At the DFT-r2SCAN level, TaRuN (P4/nmm) shows a V/N of 11.9 A^3/atom.
According to DFT-PBEsol, Hg3ZnS2Te2 (Amm2) has an E_form of -0.23 eV/atom.